First-principles data

aq. Br$_2$ oxidation of InCl$_2$(H$_2$O)-PH$_2$ (In-P bond, InP cluster model), with 3 extra water molecules treated explicitly, 1 mol L⁻¹ etchant, oxidation via a multistep mechanism | r2SCAN-D4/SMD//B3LYP-D4 (remark: this method missed its lab check; includes the metal's uptake of water; the metal may hold too few waters) | ΔG(separated reactants → reactant complex) at 25 °C: 5.5 kJ mol⁻¹